Computed values

Calculations on FeNiB₂ (space group I4̄m2) with PET-OMat-S (machine-learned potential) yield a volume of 8.0 Å³/atom.
Calculations on ordered Hf₀.₅Zr₀.₅N (space group P6̄m2) (P6̄m2 atomic arrangement with 17% mixed pairs) with MS2 (remark: doubtful: the k-mesh, or the interpolation on it, may be too coarse) yield a density of states within about 0.4 eV of the Fermi level of 0.256 states/eV per atom.